r²SCAN run on low-density a-InGaZnO₄ model with ρ = 4.75 g·cm⁻³, 10 O atoms (those within 4 Å of the defect) at interstitial H (charge -1; as H on metal; nearest metals Ga at 1.6 Å, Zn at 2.1 Å, Ga at 3.2 Å, Zn at 3.4 Å and In at 3.7 Å) (remark: not checked against measurements; a learned potential made the glass; usually not the lowest form at this charge; without the cell's charged background, about 0.2 eV higher per unit of positive charge) finished: mean initial-state O 1s binding-energy shift (relative to the same atoms without the defect) = -0.14 eV
r²SCAN run on amorphous In2O3, 12 O atoms (those within 4 Å of the defect) at an O vacancy (charge 0; the missing O was bonded to 3 In; nearest metals In at 1.7 Å, In at 2.1 Å, In at 2.3 Å, In at 3.3 Å and In at 4.0 Å) (remark: not checked against measurements; a learned potential made the glass; the structure isn't a minimum in HSE06; it may ionize in a larger cell) finished: mean initial-state O 1s binding-energy shift (relative to the same atoms without the defect) = 0.08 eV